- Mg3SbH3 in Pm-3m, #221: GLLB-SC theoretical smallest direct gap 3.944 eV
- Pb6SSe2Te3 in C2/m, #12, +3.6% (001) biaxial strain: PBE0@PBE theoretical band gap 1.16 eV
- silver nickel tin oxide (AgNiSnO4) in Imma, #74: DFT (r2SCAN) net moment 0.14 μB/atom
- indium monosulfide, two-dimensional crystal: DFT-PBE ionization energy 6.34 eV
- GeSi5 in C2/m, #12, under uniaxial strain of -1.5% in the [001] direction: GFN1-xTB (tight binding) energy relative to the unstrained cell 2.379 meV/atom, uniaxial stress, positive in tension -2.285 GPa
- CaMgH4 in P21/m, -2.25% biaxial strain in the (010) plane: DFT-PBE lowest optical phonon at the zone centre (negative if imaginary) 112.6 cm⁻¹
- silver metasilicate in Cmcm, #63: DFT-PBE hole mass (harmonic mean over directions) 1.162 m_e
- tin chromium oxide (SnCrO3) in P2_1/m, #11: PBE+U volume 11.6 Å³/atom